crystal & system & theory & remark & result \\
\hline
gas-phase reaction InH2(OH) → InH2 + OH & - & ωB97M(2)//PBE0-D3(BJ) & not checked against measurements & bond dissociation enthalpy at 298 K 393.1 kJ/mol \\
gas-phase reaction Pt(EtCp)2 → Pt(EtCp) + EtCp & - & ωB97M-V//PBE0-D3(BJ) & not checked against measurements & bond dissociation enthalpy at 298 K 333.7 kJ/mol; Gibbs energy of reaction at 298 K and 1 bar 267 kJ/mol; Gibbs energy of reaction at 500 K and 1 bar 219 kJ/mol; Gibbs energy of reaction at 700 K and 1 bar 172 kJ/mol \\
gas-phase reaction FeCl → Fe + Cl & - & ωB97M-V//PBE0-D3(BJ) & unsure, as CCSD(T) disagrees; spin-contaminated; a ground state's spin is unsure & bond dissociation enthalpy at 298 K 341.1 kJ/mol; Gibbs energy of reaction at 298 K and 1 bar 312 kJ/mol; Gibbs energy of reaction at 500 K and 1 bar 292 kJ/mol; Gibbs energy of reaction at 700 K and 1 bar 272 kJ/mol \\
gas-phase reaction Si(NEtMe)(OMe)3 → Si(OMe)3 + NEtMe & - & ωB97M-V//PBE0-D3(BJ) & not checked against measurements & bond dissociation enthalpy at 298 K 434.0 kJ/mol; Gibbs energy of reaction at 298 K and 1 bar 373 kJ/mol; Gibbs energy of reaction at 500 K and 1 bar 331 kJ/mol; Gibbs energy of reaction at 700 K and 1 bar 290 kJ/mol \\
gas-phase reaction LaCp2(CF3) → LaCp2 + CF3 & - & ωB97M(2)//PBE0-D3(BJ) & not checked against measurements & bond dissociation enthalpy at 298 K 341.7 kJ/mol \\
the gas-phase reaction Al(NMe2)(OH)2 → Al(NMe2)(OH) + OH & - & ωB97M-V//PBE0-D3(BJ) & not checked against measurements & bond dissociation enthalpy at 298 K 543.7 kJ/mol; Gibbs energy of reaction at 298 K and 1 bar 497 kJ/mol; Gibbs energy of reaction at 500 K and 1 bar 465 kJ/mol; Gibbs energy of reaction at 700 K and 1 bar 434 kJ/mol \\
gas-phase reaction Ti(OMe)4(NHMe2) → Ti(OMe)4 + HNMe2 & - & r²SCAN-D4//PBE0-D3(BJ) & not checked against measurements & bond dissociation enthalpy at 298 K 60.1 kJ/mol \\
gas-phase reaction TaCl2(OH)3 → TaCl(OH)3 + Cl & - & CCSD(T)//PBE0-D3(BJ) & - & bond dissociation enthalpy at 298 K 416.1 kJ/mol \\
gas-phase reaction La(hmds)3 → La(hmds)2 + hmds & hmds: bis(trimethylsilyl)amido & ωB97M(2)//PBE0-D3(BJ) & not checked against measurements & bond dissociation enthalpy at 298 K 492.5 kJ/mol \\
the gas-phase reaction In(NMe2)2 → In(NMe2) + NMe2 & - & CCSD(T)//PBE0-D3(BJ) & not checked against measurements; the program warned about an electronic state & bond dissociation enthalpy at 298 K 58.1 kJ/mol \\
gas-phase reaction AgCl(SMe2) → AgCl + Me2S & - & ωB97M(2)//PBE0-D3(BJ) & not checked against measurements & bond dissociation enthalpy at 298 K 132.9 kJ/mol \\
the gas-phase reaction Si(OMe)3(OCH2CF3) → Si(OMe)3 + OCH2CF3 & - & CCSD(T)//PBE0-D3(BJ) & not checked against measurements & bond dissociation enthalpy at 298 K 537.0 kJ/mol \\
gas-phase reaction ZrFCl3 → ZrCl3 + F & - & CCSD(T)//PBE0-D3(BJ) & not checked against measurements & bond dissociation enthalpy at 298 K 627.3 kJ/mol \\
gas-phase reaction Si(OMe)3(iPr-amd) → Si(OMe)3 + iPr-amd & iPr-amd: N,N'-diisopropylacetamidinato & ωB97M-V//PBE0-D3(BJ) & not checked against measurements & bond dissociation enthalpy at 298 K 436.8 kJ/mol; Gibbs energy of reaction at 298 K and 1 bar 367 kJ/mol; Gibbs energy of reaction at 500 K and 1 bar 320 kJ/mol; Gibbs energy of reaction at 700 K and 1 bar 274 kJ/mol \\
gas-phase reaction MoCl2(OiPr)3 → MoCl2(OiPr)2 + OiPr & - & r²SCAN-D4//PBE0-D3(BJ) & not checked against measurements & bond dissociation enthalpy at 298 K 282.0 kJ/mol \\
gas-phase reaction Ta(NEt)(NEt2)3 → Ta(NEt)(NEt2)2 + NEt2 & - & ωB97M-V//PBE0-D3(BJ) & not checked against measurements & bond dissociation enthalpy at 298 K 380.5 kJ/mol; Gibbs energy of reaction at 298 K and 1 bar 316 kJ/mol; Gibbs energy of reaction at 500 K and 1 bar 271 kJ/mol; Gibbs energy of reaction at 700 K and 1 bar 227 kJ/mol \\
gas-phase reaction Ti(NMe2)3(NSi2H6) → Ti(NMe2)3 + NSi2H6 & NSi2H6: disilylamido & r²SCAN-D4//PBE0-D3(BJ) & not checked against measurements & bond dissociation enthalpy at 298 K 419.0 kJ/mol \\
the gas-phase reaction Os(CO)4 → Os(CO)3 + CO & - & CCSD(T)//PBE0-D3(BJ) & - & bond dissociation enthalpy at 298 K 186.7 kJ/mol \\
the gas-phase reaction Hf(MeCp)I3 → Hf(MeCp)I2 + I & - & PBE0-D3(BJ) & not checked against measurements & bond dissociation enthalpy at 298 K 337.9 kJ/mol; reaction entropy at 298 K and 1 bar 149 J/(mol K) \\
gas-phase reaction TiCp2Et2 → TiCp2Et + Et & - & CCSD(T)//PBE0-D3(BJ) & - & bond dissociation enthalpy at 298 K 179.4 kJ/mol \\
gas-phase reaction AlCl2(NMe2) → AlCl(NMe2) + Cl & - & ωB97M-V//PBE0-D3(BJ) & not checked against measurements & bond dissociation enthalpy at 298 K 505.8 kJ/mol; Gibbs energy of reaction at 298 K and 1 bar 464 kJ/mol; Gibbs energy of reaction at 500 K and 1 bar 435 kJ/mol; Gibbs energy of reaction at 700 K and 1 bar 406 kJ/mol \\
gas-phase reaction BMeF2 → BMeF + F & - & ωB97M(2)//PBE0-D3(BJ) & not checked against measurements & bond dissociation enthalpy at 298 K 716.8 kJ/mol \\
gas-phase reaction TiF2Cl2 → TiFCl2 + F & - & PBE0-D3(BJ) & - & bond dissociation enthalpy at 298 K 522.1 kJ/mol; reaction entropy at 298 K and 1 bar 147 J/(mol K) \\
gas-phase reaction Ti(MeCp)Br3 → Ti(MeCp)Br2 + Br & - & PBE0-D3(BJ) & - & bond dissociation enthalpy at 298 K 283.6 kJ/mol; reaction entropy at 298 K and 1 bar 151 J/(mol K) \\
gas-phase reaction Ru(CO)3(tBu-dad) → Ru(CO)2(tBu-dad) + CO & tBu-dad: 1,4-di-tert-butyl-1,4-diazabutadiene & ωB97M(2)//PBE0-D3(BJ) & this method missed its lab check; the functionals disagree widely; a ground state's spin is unsure & bond dissociation enthalpy at 298 K 173.8 kJ/mol \\
gas-phase reaction NbMeCl4 → NbCl4 + Me & - & PBE0-D3(BJ) & not checked against measurements & bond dissociation enthalpy at 298 K 159.9 kJ/mol; reaction entropy at 298 K and 1 bar 157 J/(mol K) \\
gas-phase reaction BeCl2 → BeCl + Cl & - & r²SCAN-D4//PBE0-D3(BJ) & not checked against measurements & bond dissociation enthalpy at 298 K 530.0 kJ/mol \\
gas-phase reaction GeH2(NMe2)2 → GeH(NMe2)2 + H & - & PBE0-D3(BJ) & - & bond dissociation enthalpy at 298 K 320.9 kJ/mol; reaction entropy at 298 K and 1 bar 126 J/(mol K) \\